Simulation summary

crystal; space group; method; longitudinal acoustic velocity (polycrystalline average) [km/s]; transverse acoustic velocity v_T in polycrystalline form [km/s]; elastic Debye temperature θ_D [K]; measured
Ga3Al2InN6; P31m; r2SCAN+rVV10; 7.804; 4.401; 644.6; -
pyrite-type As2Pt; -; r²SCAN; 5.193; 3.065; 385.2; Debye temperature = 325 K (approximate)